Simulation summary

According to OFR2, PtPdNi2Si2 in P4mm (uniaxial [001] strain of +0.8%) has a density of states within about 0.2 eV of the Fermi level of 0.161 states/eV per atom, an energy relative to the unstrained cell of 0.597 meV/atom and a uniaxial stress, positive in tension of 2.066 GPa.

According to DFT (LDA), C54 TiSi2 in Fddd (-1% biaxial strain in the (010) plane) has a density of states within about 0.2 eV of the Fermi level of 0.356 states/eV per atom, an energy relative to the unstrained cell of 4.360 meV/atom and a mean in-plane stress, positive in tension of -5.145 GPa.

At the DFT-PBEsol level, Co7Al in Fm-3m shows a density of states within about 0.2 eV of the Fermi level of 1.319 states/eV per atom, a spin polarisation near the Fermi level of -62.16 %, a shear modulus (Hill average) of 91.32 GPa, a Young's modulus (Hill average) of 240.9 GPa, an elastic constant C11 of 285.4 GPa and an elastic constant C12 of 190.0 GPa.

According to AM05+SOC, PtAl3 in Pm-3m has a density of states within about 0.2 eV of the Fermi level of 0.429 states/eV per atom and a mean Fermi velocity of 6.665 10⁵ m/s.

According to hybrid DFT (HSE06), IrPtAl2 in Cmme (on the lattice of IrCuAl2) has a density of states within about 0.2 eV of the Fermi level of 0.328 states/eV per atom.

According to DFT (r2SCAN), MoSiC2 in R3m has a density of states within about 0.2 eV of the Fermi level of 0.359 states/eV per atom, a mean Fermi velocity of 3.182 10⁵ m/s, a Drude plasma energy (mean over directions) of 2.990 eV, a Drude plasma energy (in the basal plane) of 3.377 eV, a Drude plasma energy (along c) of 2.003 eV and a resistivity times mean free path, ρλ (mean over directions) of 20.35 10⁻¹⁶ Ω m².

At the HSEsol level, CaCuGe in P4/nmm shows a density of states within about 0.2 eV of the Fermi level of 0.406 states/eV per atom.

According to DFT (LDA), Hf2Ti2O in P-3m1 (lattice fixed to that of Hf2Zr2O) has a density of states within about 0.2 eV of the Fermi level of 0.952 states/eV per atom.